ordered Ca2SiSe3.5S0.5 (#6), biaxially strained by -0.8% in the (100) plane by r2SCAN (remark: without LO-TO splitting) => highest Γ-point phonon frequency 487 1/cm
YScIn2N4 (#166) by MACE-MPA-0 (machine-learned potential) (remark: without LO-TO splitting) => highest Γ-point phonon frequency 491 1/cm
HgSbP (#156) by r2SCAN+rVV10 (remark: without LO-TO splitting) => highest Γ-point phonon frequency 349 1/cm
nickel metasilicate (#161) by PET-OMat-S (machine-learned potential) (remark: without LO-TO splitting) => highest Γ-point phonon frequency 788 1/cm
ZnSeF (C2), +0.8% biaxial strain in the (001) plane by PBEsol (remark: without LO-TO splitting) => highest Γ-point phonon frequency 494 1/cm
CdSiF6 (R-3), +2% biaxial strain in the (10-10) plane by SevenNet-0 (machine-learned potential) (remark: without LO-TO splitting) => highest Γ-point phonon frequency 670 1/cm
FeAsF6 (#148) by MACE-MPA-0 (machine-learned potential) (remark: not the ground state; doubtful: it relaxed to a cell whose proportions differ from the given one's by over 8%; without LO-TO splitting) => highest Γ-point phonon frequency 314 1/cm
indium monobromide (#225) by optB88-vdW (remark: without LO-TO splitting) => highest Γ-point phonon frequency 64 1/cm
SnGe5 (Imm2), +4.5% biaxial strain in the (010) plane, other dimensions held by GFN1-xTB (tight binding) (remark: without LO-TO splitting) => highest Γ-point phonon frequency 209 1/cm
Pb3HgSe3Te (R3m) by r2SCAN (remark: without LO-TO splitting) => highest Γ-point phonon frequency 141 1/cm
MnCoSi4 (P4/mmm), on the lattice of MnOsSi4 by MACE-MPA-0 (machine-learned potential) (remark: without LO-TO splitting) => highest Γ-point phonon frequency 380 1/cm
NiCuSb2 (#164), biaxially strained by +1% in the (11-20) plane by HSE06 (remark: without LO-TO splitting) => highest Γ-point phonon frequency 214 1/cm
NOClF4 (#108), under an applied pressure of 3 GPa by vdW-DF-cx (remark: without LO-TO splitting) => highest Γ-point phonon frequency 2044 1/cm
Cs3AuI2 (#139), using the Rb3AuI2 cell parameters by LDA (remark: without LO-TO splitting) => highest Γ-point phonon frequency 108 1/cm
HfAuAgZn (#216), using the HfAuCuZn cell parameters by PET-OMat-S (machine-learned potential) (remark: without LO-TO splitting) => highest Γ-point phonon frequency 164 1/cm
Gd3CuO6 (#2) by SevenNet-l3i5+D3(BJ) (machine-learned potential) (remark: without LO-TO splitting) => highest Γ-point phonon frequency 605 1/cm